Calculated properties

formula & symmetry & case & functional & remark & result \\
\hline
VTiSi$_4$ & F222, #22 & keeping the HfTiSi$_4$ lattice & DFT-PBEsol & - & average nearest-neighbor distance 2.577 Å; ⟨d⟩ from the V site to its 10 NNs 2.725 Å \\
InScAl$_2$N$_4$ & R-3m, #166 & keeping the YScAl$_2$N$_4$ lattice & DFT-PBEsol & - & average nearest-neighbor distance 2.155 Å; ⟨d⟩ from the In site to its 6 NNs 2.306 Å \\
antiperovskite MgCNi$_3$ & - & biaxially strained by +2% in the (001) plane, cell otherwise fixed & DFT-PBEsol & - & average nearest-neighbor distance 2.063 Å; shortest C nearest-neighbour distance 1.886 Å; maximum first-shell bond length around carbon 1.924 Å \\
HfNbB$_2$ & R-3m, #166 & keeping the HfNbC$_2$ lattice & DFT-PBEsol & - & average nearest-neighbor distance 2.245 Å; ⟨d⟩ from the B site to its 6 NNs 2.262 Å \\
zincblende aluminum phosphide & - & shear strain of +1.2% between the [110] and [001] directions & DFT-PBEsol & - & average nearest-neighbor distance 2.363 Å; shortest P nearest-neighbour distance 2.363 Å; maximum first-shell bond length around phosphorus 2.373 Å \\
CrB-type niobium monoboride & - & shear strain of +3.38% between the [010] and [001] directions & DFT-PBEsol & - & average nearest-neighbor distance 2.115 Å; shortest B nearest-neighbour distance 1.846 Å; maximum first-shell bond length around boron 1.912 Å \\
ordered In$_{0.5}$Ga$_{0.5}$N & P3m1, #156 & keeping the InAlN$_2$ lattice & DFT-PBEsol & - & average nearest-neighbor distance 1.970 Å; ⟨d⟩ from the Ga site to its 4 NNs 1.972 Å \\
TiMoSiC & P6$_3$mc, #186 & keeping the TiMoAlC lattice & DFT-PBEsol & - & average nearest-neighbor distance 2.271 Å; ⟨d⟩ from the Si site to its 12 NNs 2.882 Å \\
Zr2N2S & P-3m1 & +3% biaxial strain in the (0001) plane, other dimensions held & DFT-PBEsol & - & average nearest-neighbor distance 2.283 Å; shortest S nearest-neighbour distance 2.860 Å; maximum first-shell bond length around sulfur 3.158 Å \\
AuY & Pm-3m, #221 & keeping the MgY lattice & DFT-PBEsol & - & average nearest-neighbor distance 3.255 Å; ⟨d⟩ from the Au site to its 8 NNs 3.255 Å \\
dibarium nitride & R-3m, #166 & biaxially strained by +2.4% in the (0001) plane, cell otherwise fixed & DFT (r2SCAN) & - & average nearest-neighbor distance 2.790 Å; shortest N nearest-neighbour distance 2.790 Å; maximum first-shell bond length around nitrogen 2.790 Å \\
cadmium oxide & Fm-3m, #225 & +2.4% strain along the [111] axis, no transverse cell relaxation & DFT (r2SCAN) & - & average nearest-neighbor distance 2.372 Å; shortest Cd nearest-neighbour distance 2.372 Å; maximum first-shell bond length around cadmium 2.372 Å \\
Mo$_3$Ge & Pm-3n, #223 & keeping the V$_3$Ge lattice & DFT-PBEsol & - & average nearest-neighbor distance 2.421 Å; ⟨d⟩ from the Mo site to its 14 NNs 2.733 Å \\
BaHgO$_2$ & R-3m, #166 & biaxially strained by -1.5% in the (0001) plane, cell otherwise fixed & DFT (r2SCAN) & - & average nearest-neighbor distance 2.150 Å; shortest O nearest-neighbour distance 1.977 Å; maximum first-shell bond length around oxygen 1.977 Å \\
B1 magnesium selenide & - & shear strain of +3.6% between the [110] and [001] directions & DFT-PBEsol & - & average nearest-neighbor distance 2.725 Å; shortest Se nearest-neighbour distance 2.725 Å; maximum first-shell bond length around selenium 2.725 Å \\
zincblende aluminum arsenide & - & biaxially strained by +2% in the (111) plane, cell otherwise fixed & DFT-PBEsol & - & average nearest-neighbor distance 2.478 Å; shortest As nearest-neighbour distance 2.478 Å; maximum first-shell bond length around arsenic 2.498 Å \\
HfSiC$_2$ & P3m1, #156 & +3% strain along the [1-100] axis, no transverse cell relaxation & DFT-PBEsol & - & average nearest-neighbor distance 1.959 Å; shortest C nearest-neighbour distance 1.863 Å; maximum first-shell bond length around carbon 2.243 Å \\
famatinite-type InGa3P4 & I-42m & on the lattice of InAl3P4 & DFT-PBEsol & - & average nearest-neighbor distance 2.386 Å; ⟨d⟩ from the Ga site to its 4 NNs 2.373 Å \\
CaCN2 & R-3m & +1.5% biaxial strain in the (0001) plane, other dimensions held & DFT-PBEsol & - & average nearest-neighbor distance 1.544 Å; shortest C nearest-neighbour distance 1.236 Å; maximum first-shell bond length around carbon 1.236 Å \\
cristobalite-like boron phosphate & - & biaxially strained by +3% in the (100) plane, cell otherwise fixed & DFT-PBEsol & - & average nearest-neighbor distance 1.485 Å; shortest O nearest-neighbour distance 1.468 Å; maximum first-shell bond length around oxygen 1.545 Å \\
NbFeBi & F-43m, #216 & keeping the NbFeSb lattice & DFT-PBEsol & - & average nearest-neighbor distance 2.549 Å; ⟨d⟩ from the Bi site to its 4 NNs 2.549 Å \\
KAuF4 & I4/mcm & on the lattice of KBrF4 & DFT-PBEsol & - & average nearest-neighbor distance 2.067 Å; ⟨d⟩ from the Au site to its 4 NNs 1.935 Å \\
antifluorite magnesium stannide & Fm-3m, #225 & biaxially strained by +2% in the (001) plane, cell otherwise fixed & DFT-PBEsol & - & average nearest-neighbor distance 2.960 Å; shortest Mg nearest-neighbour distance 2.960 Å; maximum first-shell bond length around magnesium 2.960 Å \\
ordered Si$_{0.5}$Sn$_{0.5}$ & P6$_3$mc, #186 & biaxially strained by +2.25% in the (0001) plane, cell otherwise fixed & DFT (r2SCAN) & - & average nearest-neighbor distance 2.635 Å; shortest Si nearest-neighbour distance 2.635 Å; maximum first-shell bond length around silicon 2.645 Å \\
AlZrC$_2$ & R-3m, #166 & keeping the HfZrC$_2$ lattice & DFT-PBEsol & - & average nearest-neighbor distance 2.307 Å; ⟨d⟩ from the Al site to its 6 NNs 2.294 Å \\
IrPtSi$_2$ & P4/mmm, #123 & keeping the IrPtAl$_2$ lattice & DFT-PBEsol & - & average nearest-neighbor distance 2.622 Å; ⟨d⟩ from the Si site to its 12 NNs 2.716 Å \\
ordered Mg$_{0.5}$Cd$_{0.5}$S & P-4m2, #115 & biaxially strained by +3% in the (001) plane, cell otherwise fixed & DFT-PBEsol & - & average nearest-neighbor distance 2.518 Å; shortest S nearest-neighbour distance 2.500 Å; maximum first-shell bond length around sulfur 2.571 Å \\
AgPdSn$_2$ & P-3m1, #164 & keeping the AgCuSn$_2$ lattice & DFT-PBEsol & - & average nearest-neighbor distance 2.683 Å; ⟨d⟩ from the Pd site to its 8 NNs 2.699 Å \\
PbSiGe$_2$ & P-4m2, #115 & keeping the SnSiGe$_2$ lattice & DFT-PBEsol & - & average nearest-neighbor distance 2.468 Å; ⟨d⟩ from the Pb site to its 4 NNs 2.637 Å \\
SrCd2As2 & P-3m1 & - & DFT-PBEsol & doubtful & average nearest-neighbor distance 2.797 Å \\
cubic barium fluoride & Fm-3m, #225 & +3% strain along the [110] axis, no transverse cell relaxation & DFT-PBEsol & - & average nearest-neighbor distance 2.679 Å; shortest Ba nearest-neighbour distance 2.679 Å; maximum first-shell bond length around barium 2.715 Å \\
TiNiGe & F-43m, #216 & keeping the TiPtGe lattice & DFT-PBEsol & - & average nearest-neighbor distance 2.563 Å; ⟨d⟩ from the Ni site to its 8 NNs 2.563 Å \\